Calculated properties

DFT-r2SCAN run on Be(BF4)2 (I4122) finished: atomic volume = 16.8 Å³/atom
DFT-r2SCAN run on V6IrPt (Pm-3) finished: atomic volume = 13.6 Å³/atom